Computed values

crystal	symmetry	theory	compression modulus [GPa]
CuPt₅	P-62m	r2SCAN	247